Simulation summary

Within r2SCAN+rVV10, RuO4 on the bare molybdenum (110) surface (coverage 0.89 per nm², intact) (remark: this method missed its lab check; partly dissociated, with a bond stretched by over 18%; at best metastable, as a reacted form is lower in r2SCAN+rVV10) is found to have an adsorption energy (negative if bound) of -8.13 eV.
SiH(NMe2)3 adsorbed on hydroxylated monoclinic HfO2(-111), with 2.3 terminal OH and 2.3 bridging OH per nm² (coverage 0.76 per nm², intact) was studied in ωB97M-V//r2SCAN+rVV10 (remark: not checked against measurements), where its adsorption energy (negative if bound) equals -1.48 eV.
Within RPBE-D3//r2SCAN+rVV10, H2 adsorbed on hydroxylated β-Ga2O3(010), with 5.8 terminal OH and 5.8 bridging OH per nm² (coverage 0.73 per nm², intact) (remark: not checked against measurements) is found to have an adsorption energy (negative if bound) of -0.10 eV.
Within ωB97M-V//r2SCAN+rVV10, Te(tBu)2 adsorbed on α-cristobalite SiO2(101) with 4.9 single silanols per nm² (coverage 0.61 per nm², intact) (remark: the same calculation in r2SCAN+rVV10 missed its lab check) is found to have an adsorption energy (negative if bound) of -0.84 eV.